Relaxed structures from a DFT study of C on P's site at the P core of the 30° Shockley partial in InP (F-43m)

They can include metastable forms and reference structures, such as a clean host or a free molecule. Learned potentials proposed many of the starting structures, and made any amorphous part.

The defect in the dipole's cell (CIn288P287, charge -1), relaxed in r2SCAN:
576
Lattice="22.3452 -20.4671 0.9988 21.172 20.4671 -0.9253 0 0 16.707" pbc="T T T"
P 13.006 9.785 -0.405
In 27.548 7.223 -0.255
P 27.514 9.779 -0.256
In 15.434 10.627 -0.274
In 29.908 10.653 -0.339
P 17.888 6.382 -0.227
P 25.141 6.374 -0.196
In 20.307 7.223 -0.191
P 20.284 9.779 -0.206
In 22.698 10.628 -0.202
P 15.47 13.19 -0.248
P 22.703 13.183 -0.161
In 17.894 14.041 -0.171
In 25.111 14.036 -0.196
In 25.214 3.818 -0.135
P 17.972 16.6 -0.076
P 25.133 16.587 -0.114
In 20.398 17.47 -0.054
In 22.93 0.411 0.024
In 15.814 0.431 0.054
P 18.288 -3.832 0.211
In 27.996 -2.98 0.235
P 13.488 -0.488 0.207
In 13.545 -3.033 0.294
P 30.53 -7.229 0.392
P 32.977 -3.741 0.369
In 11.168 -6.53 0.502
In 32.95 -6.322 0.484
P 11.227 -4.024 0.533
P 8.738 -7.276 0.622
In 6.35 -3.005 0.735
In 35.42 -2.926 0.849
P 6.416 -0.455 0.896
In 4.099 0.467 1.017
P 42.975 -0.439 1.102
In 40.579 0.424 1.168
P 4.422 3.004 1.249
P 35.624 -0.393 1.28
In 6.891 3.793 1.33
P 6.93 6.364 1.429
In 35.927 3.889 1.519
C 9.983 -0.673 1.583
P 35.968 6.441 1.559
In 9.361 7.201 1.618
P 11.847 2.848 1.707
P 33.522 3.128 1.689
In 31.145 7.291 1.703
P 31.129 9.836 1.731
In 11.796 10.67 1.664
In 14.248 3.771 1.839
P 14.228 6.346 1.761
P 28.761 6.387 1.827
In 16.65 7.208 1.85
P 16.649 9.772 1.824
In 26.321 10.646 1.839
In 28.824 3.827 1.888
P 21.524 6.377 1.903
In 23.936 7.229 1.893
P 23.912 9.786 1.883
In 19.069 10.625 1.881
P 19.094 13.186 1.92
P 26.33 13.204 1.874
In 21.51 14.043 1.936
P 31.264 -0.453 1.978
P 19.176 2.974 1.953
P 26.425 2.969 1.957
In 21.589 3.821 1.968
P 21.574 16.601 2.03
In 23.99 17.466 2.003
P 24.17 -0.443 2.11
In 11.936 0.264 2.112
In 19.331 0.424 2.138
In 26.571 0.414 2.071
P 16.933 -0.429 2.193
P 19.535 -17.482 2.299
In 21.944 -16.621 2.251
P 22.009 -14.062 2.337
In 24.427 -13.216 2.343
In 21.992 -6.393 2.341
P 21.925 -3.838 2.265
In 17.088 -2.982 2.305
In 24.339 -2.994 2.271
In 33.511 0.661 2.332
In 17.2 -13.191 2.399
P 24.446 -10.654 2.373
P 17.2 -10.637 2.428
In 19.609 -9.793 2.377
In 26.869 -9.813 2.419
P 26.857 -7.252 2.386
P 19.581 -7.237 2.361
P 14.699 -3.844 2.42
P 29.233 -3.839 2.357
In 31.653 -2.951 2.394
In 9.971 -2.801 2.393
In 14.746 -6.394 2.453
In 29.279 -6.397 2.461
P 31.728 -10.687 2.562
In 12.371 -9.806 2.57
P 12.352 -7.26 2.616
P 34.165 -7.22 2.6
In 8.162 0.285 2.641
In 7.559 -6.376 2.712
In 36.601 -6.4 2.827
P 7.619 -3.829 2.759
P 36.663 -3.839 2.92
In 39.111 -3.008 3.018
P 2.985 -0.443 3.107
P 39.376 -0.458 3.238
In 0.601 0.434 3.166
In 36.985 0.376 3.35
P 8.177 2.837 3.366
P 37.1 2.962 3.572
In 10.585 3.722 3.726
P 10.59 6.308 3.725
In 34.772 7.275 3.666
In 32.379 3.988 3.806
P 32.343 6.516 3.795
In 13.003 7.207 3.829
P 13.008 9.784 3.771
In 29.925 10.674 3.828
P 17.882 6.368 3.95
In 27.555 7.242 3.916
P 27.526 9.798 3.917
In 15.432 10.635 3.901
P 15.459 13.199 3.928
P 15.507 2.964 3.965
P 30.034 2.968 3.963
In 17.934 3.808 4.023
In 25.213 3.823 4.037
P 25.151 6.38 3.978
In 20.301 7.219 3.985
P 20.288 9.779 3.969
In 22.703 10.636 3.973
P 22.725 13.196 4.012
In 17.885 14.041 4.01
In 25.138 14.063 3.973
In 30.121 0.388 4.106
P 22.811 2.97 4.063
P 17.95 16.599 4.113
P 25.218 16.622 4.057
In 20.373 17.463 4.126
P 27.73 -0.452 4.198
P 20.574 -0.438 4.21
In 15.586 0.415 4.213
In 22.967 0.417 4.19
P 23.14 -17.474 4.337
In 25.566 -16.62 4.343
In 20.713 -2.99 4.348
P 13.142 -0.439 4.33
In 18.321 -16.628 4.396
P 25.634 -14.059 4.436
In 20.798 -13.21 4.431
P 23.206 -7.244 4.438
P 18.313 -3.839 4.384
P 25.562 -3.848 4.379
In 27.982 -2.995 4.42
P 18.389 -14.064 4.474
In 28.064 -13.222 4.502
P 28.095 -10.655 4.518
P 20.812 -10.649 4.464
In 15.999 -9.795 4.528
In 23.228 -9.803 4.458
P 15.971 -7.246 4.523
In 18.372 -6.392 4.453
In 25.627 -6.405 4.463
P 32.992 -3.729 4.543
In 13.439 -2.979 4.482
P 13.599 -10.65 4.624
In 30.521 -9.799 4.63
P 30.534 -7.224 4.569
In 11.094 -6.297 4.649
P 11.005 -3.706 4.625
In 32.955 -6.314 4.659
P 8.73 -7.243 4.791
In 6.466 -2.962 4.882
P 6.834 -0.415 4.902
In 35.461 -2.969 5.02
In 4.374 0.414 5.103
In 33.596 0.654 5.132
P 42.89 -0.444 5.292
In 40.501 0.428 5.373
P 4.469 2.973 5.406
In 6.921 3.775 5.436
P 35.844 -0.47 5.484
P 6.945 6.351 5.577
In 35.953 3.899 5.678
P 35.976 6.448 5.743
In 9.368 7.197 5.783
In 11.797 10.67 5.838
P 11.837 2.883 5.92
P 33.566 3.106 5.862
P 14.229 6.358 5.944
In 31.138 7.305 5.9
P 31.125 9.848 5.909
In 14.261 3.789 6.032
In 28.812 3.833 6.03
P 28.755 6.393 5.999
In 16.654 7.214 6.025
P 16.651 9.777 5.996
In 26.311 10.626 6.015
P 19.179 2.973 6.124
P 26.415 2.97 6.13
In 21.592 3.817 6.142
P 21.523 6.373 6.077
In 23.935 7.221 6.066
P 23.903 9.777 6.058
In 19.073 10.627 6.054
P 19.101 13.186 6.091
P 26.302 13.179 6.057
In 21.518 14.047 6.104
In 24.003 17.484 6.148
P 31.47 -0.381 6.181
P 21.588 16.606 6.191
P 16.932 -0.433 6.264
P 24.143 -0.446 6.303
In 19.332 0.42 6.262
In 26.534 0.415 6.272
In 21.93 -16.618 6.429
P 19.518 -17.479 6.476
P 22.003 -14.058 6.514
In 24.419 -13.203 6.519
P 24.447 -10.644 6.549
P 19.578 -7.236 6.547
In 21.99 -6.394 6.523
P 14.694 -3.853 6.533
P 21.921 -3.839 6.452
P 29.26 -3.816 6.53
In 17.084 -2.983 6.453
In 24.334 -2.997 6.453
In 17.207 -13.186 6.576
P 17.201 -10.633 6.615
In 19.609 -9.791 6.559
In 26.872 -9.803 6.597
P 26.867 -7.24 6.562
In 14.745 -6.405 6.606
In 29.291 -6.38 6.637
In 31.683 -2.907 6.569
In 12.099 0.389 6.556
P 31.731 -10.691 6.735
In 12.367 -9.8 6.697
P 12.34 -7.25 6.68
P 34.163 -7.22 6.776
In 7.529 -6.435 6.901
In 9.94 -3.096 6.896
In 36.598 -6.403 7.017
P 7.533 -3.893 6.985
P 36.651 -3.844 7.127
In 39.092 -2.993 7.208
P 3.042 -0.421 7.164
In 7.689 0.421 7.188
In 0.64 0.432 7.268
P 39.318 -0.44 7.463
In 36.925 0.455 7.606
P 8.098 2.947 7.578
P 9.938 -0.631 7.747
P 37.102 3.011 7.762
In 34.757 7.295 7.84
In 10.563 3.732 7.94
P 10.577 6.317 7.907
P 13.007 9.789 7.948
In 32.365 3.907 7.953
P 32.351 6.461 7.96
In 12.995 7.213 8.01
In 29.907 10.65 8.011
P 15.549 2.974 8.143
P 29.998 3.002 8.128
P 17.893 6.387 8.126
In 27.547 7.22 8.097
P 20.286 9.782 8.147
P 27.512 9.776 8.096
In 15.436 10.63 8.078
P 15.471 13.193 8.104
In 30.176 0.454 8.211
P 22.804 2.965 8.243
In 17.959 3.834 8.198
In 25.212 3.817 8.217
P 25.14 6.372 8.157
In 20.311 7.226 8.161
In 22.699 10.63 8.151
P 22.703 13.186 8.191
In 17.897 14.044 8.181
In 25.11 14.04 8.154
P 25.138 16.594 8.237
P 27.782 -0.435 8.344
P 17.975 16.602 8.276
In 20.402 17.471 8.296
P 20.515 -0.432 8.391
In 15.849 0.438 8.39
In 22.923 0.411 8.375
P 23.151 -17.477 8.498
In 25.579 -16.624 8.491
In 20.69 -2.984 8.524
P 13.512 -0.476 8.504
In 18.334 -16.618 8.583
P 25.639 -14.064 8.597
In 20.802 -13.206 8.611
P 20.819 -10.647 8.642
In 23.233 -9.8 8.637
P 23.215 -7.241 8.614
In 18.353 -6.385 8.629
In 25.634 -6.397 8.638
P 18.282 -3.828 8.56
P 25.576 -3.84 8.554
In 27.996 -2.98 8.588
P 18.394 -14.058 8.654
In 28.072 -13.238 8.658
P 28.096 -10.667 8.688
In 15.979 -9.787 8.706
P 15.945 -7.231 8.703
P 30.531 -7.231 8.745
P 32.978 -3.741 8.722
In 13.543 -3.031 8.652
P 13.565 -10.613 8.798
In 30.52 -9.807 8.804
In 11.177 -6.558 8.838
In 32.951 -6.323 8.837
P 11.22 -4.045 8.848
P 8.736 -7.278 8.97
In 6.358 -3.003 9.082
In 35.42 -2.927 9.203
P 6.409 -0.441 9.211
In 4.075 0.461 9.341
P 42.985 -0.437 9.449
In 40.586 0.423 9.52
P 35.624 -0.394 9.635
P 4.415 2.999 9.598
In 6.869 3.824 9.651
P 6.925 6.384 9.773
In 35.927 3.892 9.872
P 35.966 6.445 9.911
P 9.98 -0.639 9.987
P 33.522 3.129 10.043
In 9.364 7.199 9.97
In 11.797 10.671 10.018
P 11.888 2.917 10.078
P 14.242 6.381 10.117
In 31.144 7.291 10.056
P 31.128 9.836 10.083
In 14.295 3.821 10.199
In 28.823 3.826 10.241
P 28.761 6.387 10.18
In 16.666 7.226 10.205
In 23.934 7.223 10.247
P 16.655 9.785 10.178
P 23.904 9.779 10.237
In 19.075 10.633 10.234
In 26.312 10.629 10.192
P 26.307 13.184 10.229
P 31.265 -0.453 10.332
P 19.176 2.974 10.308
P 26.423 2.969 10.31
In 21.589 3.819 10.322
P 21.522 6.375 10.257
P 19.096 13.191 10.274
In 21.512 14.047 10.29
In 26.568 0.414 10.424
P 21.576 16.604 10.383
In 23.991 17.47 10.355
P 24.165 -0.443 10.462
In 12.245 0.405 10.523
In 19.329 0.424 10.492
In 21.947 -16.623 10.601
P 21.923 -3.837 10.616
In 24.337 -2.994 10.624
P 16.927 -0.423 10.551
P 19.537 -17.483 10.651
P 22.01 -14.063 10.688
In 24.429 -13.216 10.693
P 24.447 -10.655 10.725
In 19.607 -9.792 10.73
P 26.858 -7.253 10.738
P 19.578 -7.235 10.712
In 21.991 -6.392 10.693
P 29.233 -3.839 10.71
In 17.09 -2.976 10.657
In 31.654 -2.951 10.747
In 33.511 0.662 10.685
In 17.199 -13.19 10.752
P 17.198 -10.636 10.78
In 26.87 -9.814 10.768
In 14.742 -6.394 10.807
In 29.279 -6.397 10.813
P 14.696 -3.839 10.773
In 9.968 -3.099 10.842
P 31.729 -10.689 10.915
In 12.37 -9.804 10.925
P 12.346 -7.254 10.973
P 34.166 -7.219 10.954
In 7.536 -6.431 11.069
P 7.562 -3.883 11.125
In 36.602 -6.399 11.181
In 7.835 0.425 11.153
P 36.664 -3.839 11.273
In 39.113 -3.007 11.371
P 2.999 -0.438 11.461
In 0.608 0.431 11.518
P 39.381 -0.457 11.59
In 36.988 0.376 11.703
P 8.136 2.928 11.729
P 37.102 2.962 11.923
In 34.771 7.277 12.02
In 10.594 3.714 12.114
P 10.584 6.304 12.083
P 32.343 6.517 12.149
P 13.007 9.784 12.126
In 32.379 3.989 12.159
In 12.999 7.208 12.19
In 29.926 10.664 12.185
P 15.516 2.967 12.327
P 30.034 2.968 12.317
P 17.884 6.371 12.305
P 25.15 6.378 12.332
In 20.303 7.22 12.341
In 27.555 7.238 12.27
P 20.287 9.779 12.324
P 27.525 9.794 12.272
In 15.431 10.635 12.256
In 22.701 10.634 12.329
P 15.458 13.2 12.283
In 25.131 14.055 12.334
P 22.81 2.969 12.418
In 17.941 3.812 12.382
In 25.213 3.822 12.391
P 22.719 13.194 12.367
In 17.885 14.042 12.365
P 25.203 16.616 12.415
P 27.729 -0.452 12.55
In 22.965 0.416 12.544
In 30.121 0.388 12.459
P 17.95 16.6 12.466
In 20.373 17.465 12.48
P 20.57 -0.437 12.567
In 15.624 0.419 12.609
P 23.138 -17.476 12.69
In 18.323 -16.628 12.749
In 25.56 -16.619 12.694
P 18.313 -3.838 12.736
P 25.562 -3.849 12.731
In 20.714 -2.989 12.701
P 18.39 -14.064 12.826
P 25.633 -14.059 12.788
In 20.8 -13.21 12.783
P 20.812 -10.649 12.816
In 23.228 -9.803 12.81
P 23.206 -7.245 12.789
In 18.372 -6.392 12.805
In 25.627 -6.406 12.816
In 13.458 -2.967 12.841
In 27.981 -2.995 12.772
P 13.18 -0.419 12.777
In 28.059 -13.216 12.854
P 28.094 -10.651 12.871
In 15.998 -9.795 12.881
P 15.97 -7.245 12.875
P 30.535 -7.223 12.921
P 32.993 -3.729 12.896
P 13.596 -10.646 12.98
In 30.521 -9.798 12.983
In 11.107 -6.327 13.041
In 32.956 -6.313 13.013
P 8.733 -7.253 13.149
P 11.039 -3.735 13.076
In 6.454 -3.001 13.266
In 35.462 -2.969 13.373
P 6.783 -0.444 13.364
In 4.331 0.418 13.504
In 33.597 0.654 13.484
P 42.897 -0.442 13.648
In 40.506 0.427 13.726
P 35.845 -0.469 13.836
P 4.452 2.978 13.765
In 6.891 3.807 13.821
P 6.936 6.373 13.938
In 35.954 3.898 14.03
P 35.977 6.448 14.094
In 9.366 7.203 14.14
P 33.566 3.106 14.215
In 11.796 10.671 14.194
P 11.821 2.858 14.292
P 14.223 6.348 14.3
In 31.138 7.303 14.255
P 31.126 9.845 14.267
In 14.246 3.774 14.389
In 28.812 3.833 14.384
P 21.524 6.373 14.433
P 28.756 6.393 14.354
In 16.648 7.208 14.38
In 23.935 7.22 14.42
P 16.648 9.772 14.351
P 23.903 9.776 14.413
In 19.07 10.624 14.409
In 26.312 10.625 14.369
P 19.098 13.184 14.446
P 26.304 13.177 14.413
P 31.47 -0.381 14.534
P 19.181 2.973 14.483
P 26.415 2.97 14.484
In 21.593 3.818 14.498
In 21.514 14.045 14.461
P 21.582 16.604 14.547
In 23.996 17.481 14.513
In 19.34 0.421 14.628
In 26.534 0.415 14.625
P 16.944 -0.437 14.652
P 24.143 -0.447 14.656
P 19.518 -17.48 14.829
In 21.931 -16.618 14.784
P 21.921 -3.84 14.805
In 17.093 -2.988 14.812
In 24.334 -2.998 14.806
P 22.004 -14.059 14.867
In 17.208 -13.187 14.928
In 24.42 -13.204 14.874
P 24.448 -10.644 14.902
In 19.61 -9.792 14.911
P 19.579 -7.236 14.898
P 26.867 -7.241 14.916
In 21.991 -6.395 14.876
P 14.707 -3.856 14.888
P 29.259 -3.816 14.883
In 31.683 -2.907 14.922
P 17.201 -10.633 14.966
In 26.873 -9.804 14.953
In 14.751 -6.405 14.962
In 29.291 -6.38 14.99
In 12.007 0.363 15.024
P 31.73 -10.687 15.089
In 12.369 -9.805 15.061
P 12.35 -7.257 15.066
P 34.163 -7.219 15.131
In 7.534 -6.439 15.259
In 9.933 -3.021 15.335
In 36.598 -6.403 15.372
P 7.545 -3.9 15.354
P 36.651 -3.844 15.481
In 39.092 -2.993 15.561
P 3.033 -0.425 15.558
In 0.634 0.433 15.635
In 7.726 0.412 15.622
P 39.318 -0.44 15.815
P 8.089 2.954 15.931
In 36.925 0.455 15.958
P 37.102 3.011 16.115
In 34.76 7.289 16.195
In 10.55 3.74 16.306
In 32.365 3.905 16.307
P 10.572 6.322 16.259
P 32.352 6.459 16.315
P 9.905 -0.631 16.415
In 12.992 7.208 16.367
P 15.54 2.966 16.496
P 29.998 3.002 16.482
In 30.177 0.453 16.564
P 22.807 2.966 16.598
In 17.95 3.828 16.553
P 27.782 -0.435 16.697
P 20.525 -0.433 16.75
P 23.148 -17.476 16.856
In 18.334 -16.618 16.936
In 25.574 -16.621 16.857
P 25.576 -3.84 16.907
In 20.694 -2.985 16.88
P 18.394 -14.057 17.007
P 25.637 -14.062 16.954
In 20.803 -13.206 16.964
In 28.071 -13.238 17.03
P 28.095 -10.667 17.048
P 20.819 -10.647 16.995
In 23.233 -9.8 16.991
P 23.215 -7.242 16.967
In 18.358 -6.388 16.984
In 25.634 -6.398 16.992
In 15.982 -9.789 17.06
P 15.951 -7.235 17.058
P 13.571 -10.622 17.155
In 30.519 -9.805 17.159
